Calculated properties

According to RPBE, Ti replacing Si at the (211) twin in C11b-structured WSi2 (one solute per 0.85 nm² of boundary area) (remark: not checked against measurements) has a segregation energy from a substitutional site in bulk WSi2 (negative if bound) (most stable site) of -2.21 eV.

At the r2SCAN level, P_Si substitutional defect at the coincidence-site interface of tetragonal-phase WSi2(110) and Ti-terminated TiN(111) (on the highest-compression Si site, 1 solute per 0.71 nm², 4:9 surface-cell ratio, 0.2° in-plane rotation, TiN under 1.2% and 0.4% strain) (remark: not checked against measurements; an idealized interface, with no sites tried inside the TiN) shows a segregation energy from a substitutional site in bulk WSi2 (negative if bound) of -0.74 eV.

At the r2SCAN level, S substituting for Si at the coincidence interface of tetragonal WSi2(110) with Si-terminated 3C-SiC(111) (one solute atom per 0.71 nm², matched at 4:9 surface cells, rotated by 0.2°, SiC strained by -1.7% and -2.5%) (remark: not checked against measurements; an idealized interface, with no sites tried inside the SiC) shows a segregation energy from a substitutional site in bulk WSi2 (negative if bound) (most stable site) of -2.79 eV.

At the r2SCAN level, As substituting for Si at the coincidence interface of tetragonal WSi2(110) with Ta-terminated WC-type TaN(0001) (one solute atom per 0.71 nm², matched at 4:9 surface cells, rotated by 0.2°, TaN strained by 3.1% and 2.3%) (remark: not checked against measurements; an idealized interface, with no sites tried inside the TaN) shows a segregation energy from a substitutional site in bulk WSi2 (negative if bound) (most stable site) of -0.43 eV.